DFT results

zinc-blende gallium phosphide (F-43m, cubic), F(i), charge state -1, free-carrier scattering neglected, defect concentration 1 × 10²⁰ cm⁻³, T = 300 K, RTA by r²SCAN + T-matrix and Boltzmann transport (remark: this method missed its lab check on dopants that give free carriers; the defect's scattering is probably a little low) -> 50% accumulation frequency of the lattice thermal conductivity 1.6 THz, phonon MFP Λ at κ_cum/κL = 50% 590 nm
cubic diamond (carbon), H(i), charge state q = 0, spin S = 1/2, defect density 1×10²⁰ cm⁻³, relaxation time approximation at 300 K by r²SCAN + T-matrix and Boltzmann transport (remark: this method missed its lab check; leaves out scattering by the defect's spin or reorientation) -> 50% accumulation frequency of the lattice thermal conductivity 8.5 THz, phonon MFP Λ at κ_cum/κL = 50% 870 nm